Ba5Si8O21 in C2/c, holes
functional: r2SCAN + SOC
remark: The holes are so heavy that they may hop rather than move in bands, which the calculation assumes
S (600 K, doping 1e+18 cm⁻³): 777 μV K⁻¹
S (600 K, doping 1e+19 cm⁻³): 579 μV K⁻¹
S (600 K, doping 1e+20 cm⁻³): 381 μV K⁻¹
S (600 K, doping 1e+21 cm⁻³): 190 μV K⁻¹